Q: What does RPBE ΔSCF on r2SCAN+rVV10 geometries give for a surface Ir atom (bonded to 12 Ir; 2.2 Å below the surface's top heavy atom; one of 16 alike) of bare (111)-oriented iridium surface?
A: The Ir 4f7/2 binding energy (referenced to the Fermi level, calibrated to one measured line) is 60.96 eV and the Ir 4f7/2 binding energy shift relative to the substrate peak is 0.15 eV.